{"formula": "elementary step HCHO* → HCO* + H* on the Ir(111) surface precovered by 2.5 Me-amd nm⁻²", "case": "1.61 nm² cell, Me-amd: N,N'-dimethylacetamidinate", "xc": "RPBE//rev-vdW-DF2", "remark": "not checked against measurements", "reaction energy (each species adsorbed separately) [eV]": -0.56}